| Formula | Space group | Functional | Result | experiment |
|---|---|---|---|---|
| Ag2GeHgTe4 | No. 121 | r2SCAN | lattice constant a 6.377 Å; lattice constant c 12.70 Å; density 6.424 g/cm³; mean distance to the nearest neighbour 2.695 Å | - |
| Ge2Si2Sn | No. 8 | r2SCAN | lattice constant a 13.48 Å; lattice constant b 4.062 Å; lattice constant c 9.954 Å; density 4.472 g/cm³; mean distance to the nearest neighbour 2.438 Å; β of the conventional cell 119.3 ° | - |
| NaCl-type hafnium carbide | - | r2SCAN | lattice constant a 4.640 Å; density 12.66 g/cm³; mean distance to the nearest neighbour 2.320 Å; shortest distance from C to its first shell of neighbours 2.320 Å; longest distance from C to its first shell of neighbours 2.320 Å | a = 4.643 Å (NaCl type), density 12.7 g/cm³ (ceramic, 298 K) |
| chalcopyrite BCuSe2 | No. 122 | r2SCAN | lattice constant a 5.286 Å; lattice constant c 9.674 Å; density 5.707 g/cm³; mean distance to the nearest neighbour 2.162 Å; mean distance from B to its 4 nearest neighbours 2.090 Å | - |